Computed values

Within HSE06-D3(BJ)//r²SCAN+rVV10 with a ωB97M-V cluster correction, the reaction O-SnBr3* + NH3 → O-SnBr2(NH2)* + HBr (co-reactant's ligand exchange; following O-H* + SnBr4 → O-SnBr3* + HBr; the grafted Sn is bonded to one O of the surface) on (101) face of α-cristobalite (SiO$_{2}$) bearing 4.9 single silanols (≡Si–OH) per square nanometre (slab area 1.63 nm² per cell) (remark: not checked against measurements) is found to have an adsorption energy E$_{ads}$ of the reactant (negative = exothermic) of -1.21 eV, an E$_{rxn}$ (non-interacting reactants to non-interacting products) of 0.74 eV, an energy of reaction with all products still adsorbed, relative to the isolated reactants of 0.36 eV and an energy required to desorb the gaseous product of 0.38 eV.